Computed values

Mg on C's site next to N on C's site in C (Fd-3m) (charge +1, spin 1, about C3v symmetry, nucleus: Mg with 1 N at 1.80 Å and 11 C at 1.87 to 2.55 Å, part of the defect, 1.87 Å from the atom with the most spin) was studied in DD-PBE0 on HSE06 geometries (remark: the isotropic part lacks core polarization), where its isotropic hyperfine constant a(²⁵Mg) equals 12.5 MHz and its ²⁵Mg axial hyperfine parameter b (A∥ = a + 2b) equals 3.59 MHz.
Within PBEsol on HSE06 geometries, Li on Mg's site in MgO (Fm-3m) (charge 0, spin 1/2, about C4v symmetry, nucleus: Mg with 6 O at 2.01 to 2.21 Å, 2.21 Å from the atom with the most spin) (remark: HSE06, which gave the structure, may spread the hole too far; the isotropic part lacks core polarization) is found to have an isotropic hyperfine constant a(²⁵Mg) of 2.24 MHz and a ²⁵Mg axial hyperfine parameter b (A∥ = a + 2b) of -0.36 MHz.
Within hybrid DFT (HSE06), B on Si's site next to Mg on Si's site in β-Si3N4 (P63/m) (charge -2, spin 1/2, about Cs symmetry, nucleus: Mg with 4 N at 1.93 to 2.00 Å, part of the defect, 2.0 Å from the atom with the most spin) (remark: the isotropic part lacks core polarization) is found to have an isotropic hyperfine constant a(²⁵Mg) of 3.56 MHz and a ²⁵Mg axial hyperfine parameter b (A∥ = a + 2b) of -0.15 MHz.
Within PBEsol on HSE06 geometries, a substitutional carbon impurity at the boron site neighboring a substitutional magnesium impurity at the boron site in boron nitride (F-43m, cubic) (charge -1, spin 1/2, about C1 symmetry, nucleus: Mg with 4 N at 1.82 to 1.84 Å, part of the defect, 2.61 Å from the atom with the most spin) (remark: this charge is never the stable one; the isotropic part lacks core polarization) is found to have an isotropic hyperfine constant a(²⁵Mg) of -1.25 MHz and a ²⁵Mg axial hyperfine parameter b (A∥ = a + 2b) of -0.35 MHz.
Within DD-PBE0 on HSE06 geometries, a substitutional magnesium impurity at the gallium site neighboring a substitutional zinc impurity at the gallium site in β-gallium(III) oxide (charge 0, spin 1, on the Ga site with 4 O at a mean 1.84 Å and the Ga site with 6 O at a mean 2.00 Å, about C1 symmetry, nucleus: Mg with 6 O at 2.01 to 2.13 Å, part of the defect, 2.07 Å from the atom with the most spin) (remark: the ground state is unsure; the isotropic part lacks core polarization) is found to have an isotropic hyperfine constant a(²⁵Mg) of 1.09 MHz and a ²⁵Mg axial hyperfine parameter b (A∥ = a + 2b) of -0.14 MHz.
Mg on Si's site next to P on Si's site in 4H-SiC (P63mc) (4H polytype, charge 0, spin 1/2, on the quasi-cubic site of Si and the quasi-cubic site of Si, about C1 symmetry, nucleus: Mg with 4 C at 2.06 to 2.19 Å, part of the defect, 2.19 Å from the atom with the most spin) was studied in hybrid DFT (HSE06) (remark: the isotropic part lacks core polarization), where its isotropic hyperfine constant a(²⁵Mg) equals 5.54 MHz and its ²⁵Mg axial hyperfine parameter b (A∥ = a + 2b) equals -3.22 MHz.
Within PBEsol on HSE06 geometries, a substitutional chlorine impurity at the oxygen site neighboring a substitutional magnesium impurity at the zirconium site in monoclinic zirconium dioxide (P2_1/c, monoclinic) (charge -2, spin 1/2, on the O site with 3 Zr at a mean 2.09 Å, about C1 symmetry, nucleus: Mg with 5 O at 1.97 to 2.25 Å and 1 Cl at 2.35 Å, part of the defect, 4.63 Å from the atom with the most spin) (remark: the isotropic part lacks core polarization) is found to have an isotropic hyperfine constant a(²⁵Mg) of 0.00 MHz and a ²⁵Mg axial hyperfine parameter b (A∥ = a + 2b) of -0.02 MHz.
Within r2SCAN on HSE06 geometries, Mg on Al's site next to Y on Al's site in alpha-Al2O3 (R-3c) (charge 0, spin 1/2, about C1 symmetry, nucleus: Mg with 6 O at 1.90 to 2.30 Å, part of the defect, 2.3 Å from the atom with the most spin) (remark: the isotropic part lacks core polarization) is found to have an isotropic hyperfine constant a(²⁵Mg) of 2.20 MHz and a ²⁵Mg axial hyperfine parameter b (A∥ = a + 2b) of -0.15 MHz.